Calculated properties

aqueous [Sb(OH)4(H2O)2]⁺, distorted octahedral, singlet by B3LYP-D4/C-PCM with no outer waters → minimum antimony–oxygen bond length to an OH ligand 1.958 Å, maximum Sb–OH bond distance 1.967 Å, shortest antimony–water bond length 2.203 Å, longest Sb–OH2 bond length 2.239 Å